Computed values

Calculations on Rb16Hg7CrF32 (P4/mmm) with r²SCAN0 (remark: the magnetic order is undecided) yield a maximum local moment m_max of 2.45 Bohr magnetons and a magnetisation μ_0M of 0.04 T.

With r²SCAN, we obtain for PbAu₃O₆ (R-3) (remark: the magnetic order is undecided) a maximum local moment m_max of 0.12 Bohr magnetons, a magnetisation μ_0M of 0.08 T and an E(lowest non-FM order) − E(FM) of 4 meV per magnetic atom.

Calculations on FeCo (Fd-3m) with r²SCAN yield a maximum local moment m_max of 2.86 Bohr magnetons, a magnetisation μ_0M of 2.40 T, a Fermi-level spin polarization magnitude of 59 % and an E(lowest non-FM order) − E(FM) of 269 meV per magnetic atom. As measured, FeCo (Pm-3m) has an ordered moment of 2.9 μB (for Fe, ordered alloy, neutron diffraction and magnetometer). As measured, FeCo (phase not stated) has a saturation magnetisation of 2.45 T (293 K, Permendur, nominal 50% Co 50% Fe).

With r²SCAN, we obtain for Pd₈Au₃ (C2/m) (remark: the magnetic order is undecided) a maximum local moment m_max of 0.29 Bohr magnetons, a magnetisation μ_0M of 0.14 T, a Fermi-level spin polarization magnitude of 49 % and an E(lowest non-FM order) − E(FM) of 3 meV per magnetic atom.